Simulation summary

the reaction AlH3(N(CH3)3)* → AlH2(N(CH3)3)* + H* on Rh(111) precovered with 2.5 Me-amd per nm² (1.57 nm² cell, Me-amd: N,N'-dimethylacetamidinate) was studied in optB88-vdW//rev-vdW-DF2 (remark: the same calculation in rev-vdW-DF2 missed its lab check on clean surfaces' barriers; it may split as it lands), where its reaction barrier measured from the adsorbed reactant equals 0.11 eV.